Calculated properties

According to r²SCAN, monoclinic Cd3Zn3S2Te4 in #8 (+1% isotropic strain within the (001) plane) has a lowest optical phonon at the zone centre (negative if imaginary) of 24.99 cm⁻¹.

At the MACE-MPA-0 (machine-learned potential) level, tetragonal Ti2CuAs4 in #115 shows a lowest optical phonon at the zone centre (negative if imaginary) of 86.79 cm⁻¹.

At the r2SCAN+D3(BJ) level, triclinic HgGaBr4 in #2 (pressurized to 6 GPa) shows a lowest optical phonon at the zone centre (negative if imaginary) of 26.31 cm⁻¹.

At the GGA-PBEsol level, cubic V2Pd in #227 shows a lowest optical phonon at the zone centre (negative if imaginary) of 126.9 cm⁻¹.

According to HSE, tetragonal Mg3Pt2Au in #123 has a lowest optical phonon at the zone centre (negative if imaginary) of 59.96 cm⁻¹.

At the GGA-PBEsol level, RbLiI2O6 in Pm shows a lowest optical phonon at the zone centre (negative if imaginary) of 50.14 cm⁻¹, a mean electronic relative permittivity of 3.381 and a long-wavelength refractive index (mean over directions) of 1.839.

According to PET-OMat-S (machine-learned potential), Ga5P2As3 in I-4m2 has a lowest optical phonon at the zone centre (negative if imaginary) of 60.46 cm⁻¹.

According to PET-OMat-S (machine-learned potential), hexagonal Nb4TiCN4 in #187 has a lowest optical phonon at the zone centre (negative if imaginary) of 97.26 cm⁻¹.